First-principles data

With HSE, we obtain for AgAlGeTe₄ [I4̄] a calculated band gap E_g of 1.12 eV.